Simulation summary

Tl2PdF6 (Fm-3m); r2SCAN (remark: doubtful: two programs disagree under PBEsol); static dielectric constant 12.5